DFT results

CuAu-ordered Ga2PAs [P-4m2] by r2SCAN+rVV10 -> directional harmonic mean hole mass ⟨1/m_h*⟩⁻¹ 0.177 m₀
CsCdBr3 [P63/mmc] by vdW-DF-cx (remark: doubtful) -> directional harmonic mean hole mass ⟨1/m_h*⟩⁻¹ 0.975 m₀
orthorhombic SiS2 [Ibam] by PBE+D3(BJ) -> directional harmonic mean hole mass ⟨1/m_h*⟩⁻¹ 1.487 m₀
tetragonal PbSnF2I2 [P4mm] by SCAN (remark: doubtful) -> directional harmonic mean hole mass ⟨1/m_h*⟩⁻¹ 0.929 m₀
Ge2SnSiO8 [P1], 1 + 1 superlattice by GGA-PBEsol (remark: doubtful) -> directional harmonic mean hole mass ⟨1/m_h*⟩⁻¹ 3.337 m₀
tetragonal CdZnS2 [P-4m2] by r²SCAN -> directional harmonic mean hole mass ⟨1/m_h*⟩⁻¹ 0.376 m₀
monoclinic Al2Ga2PAs2Sb [Cm], 2 + 2 superlattice by r²SCAN -> directional harmonic mean hole mass ⟨1/m_h*⟩⁻¹ 0.197 m₀
ZB gallium arsenide by GGA-PBEsol -> directional harmonic mean hole mass ⟨1/m_h*⟩⁻¹ 0.066 m₀ [experiment: hole mass 0.51 m_e (density-of-states)]
SiGeN2O [Cm], 1 + 1 superlattice by GGA-PBEsol (remark: doubtful) -> directional harmonic mean hole mass ⟨1/m_h*⟩⁻¹ 2.946 m₀
monoclinic Sn2Ge2SSe3 [Pm], 2 + 2 superlattice by rev-vdW-DF2 -> directional harmonic mean hole mass ⟨1/m_h*⟩⁻¹ 0.354 m₀
orthorhombic In2IBr [Amm2], 1 + 1 superlattice by LDA -> directional harmonic mean hole mass ⟨1/m_h*⟩⁻¹ 0.226 m₀
trigonal ZrSnSe2S2 [P3m1], 4 + 4 superlattice by RPBE (remark: doubtful: the gap is so narrow that the bands may be inverted) -> directional harmonic mean hole mass ⟨1/m_h*⟩⁻¹ 0.264 m₀
wurtzite aluminum antimonide by PBE+D3(BJ) -> directional harmonic mean hole mass ⟨1/m_h*⟩⁻¹ 0.218 m₀ [experiment: AlSb (F-43m): hole mass 0.4 m_e]
tetragonal In2GaAlSb2As2 [P-4m2], 4 + 4 superlattice by r²SCAN -> directional harmonic mean hole mass ⟨1/m_h*⟩⁻¹ 0.079 m₀
monoclinic GaAlAsP [Pm], 1 + 1 superlattice by GGA-PBE -> directional harmonic mean hole mass ⟨1/m_h*⟩⁻¹ 0.245 m₀
Y2TaNbO8 [P1], 1 + 1 superlattice by PW91 -> directional harmonic mean hole mass ⟨1/m_h*⟩⁻¹ 1.905 m₀